First-principles data

Calculations on Li2O (Fm-3m) with HSE06@PBE yield a calculated minimum direct band gap of 6.888 eV. With r²SCAN, we obtain for the ilmenite-type ZnTiO3 (0001) surface (R-3) (18.4 Å thick layer) a calculated minimum direct band gap of 3.559 eV. Measurements on bulk ZnTiO3 (R-3) find a band gap of 3.06 eV. Calculations on a (0001) thin film of GeO2 (~10 Å thick) with HSE06 yield a calculated minimum direct band gap of 5.157 eV. Calculations on the (001) surface of high-temperature clinoenstatite (MgSiO3) (9.8 Å thick layer) with HSE06@PBE yield a calculated minimum direct band gap of 5.123 eV. In experiments on bulk MgSiO3 (enstatite, Pbca), the band gap is 8.8 eV (300 K, normal-incidence specular reflectance).